Formula & Space group & Theory & Remark & E_mix (ref. Ni₃Al and Co₃Al, both Pm3̄m) [meV/atom] \\
\hline
Co5NiAl2 & I4/mmm & r2SCAN meta-GGA & doubtful: the cell and its end members may not have kept one structure & 10.31 \\
Co2NiAl & P4/mmm & DFT (PBEsol) & doubtful: the cell and its end members may not have kept one structure & 5.330 \\